{"formula": "tetragonal AgCuHgSiSe4", "sg": "I-4, tetragonal", "case": "Bi dopant on a Hg site, 1 in 4", "xc": "HSE06 hybrid DFT", "remark": "doubtful", "total magnetic moment per cell [μ_B]": 0.250, "max. atomic spin moment ms [μ_B]": 0.048}